First-principles data

crystal, space group, system, functional, remark, result
GaInSeTe, -, sheet, PBE0@PBE, doubtful, E_vac − E_CBM 3.60 eV
tetragonal Fe5Ni4Pt, #123, "(1 1 0)-oriented surface, film 7.2 angstroms in thickness", DFT (PBEsol), -, E_surf 2.61 J/m2